Task: estimate the rev-vdW-DF2 result for the surface reaction SiCl2OC(CH3)(CHC(CH3)(O))(ads) → SiClOC(CH3)(CHC(CH3)(O))(ads) + Cl(ads) on IrSi(011) with Si termination (b < a < c setting) (remark: not checked against measurements).
Answer: reaction energy (each species adsorbed separately) -1.00 eV

Q: What does rev-vdW-DF2//r2SCAN+rVV10 give for the reaction C4H10O3P* + H2 → BuPO3H2 + H* at a full inhibitor layer of butylphosphonic acid (bound by BuPO3H2 + OH* → PC4H10O3* + H2O; 5.6 per nm²) on Cu2O(100) model of the Cu native oxide, with 5.6 bridging OH sites per nm² (supercell area of 1.43 nm²) (remark: r2SCAN+rVV10 missed its lab check on layers' densities and losses)?
A: The reaction energy (from the separated reactants to the adsorbed products) is 0.52 eV, the reaction energy (from the separated reactants to the separated products) is 1.21 eV and the desorption energy of the gaseous product is 0.69 eV.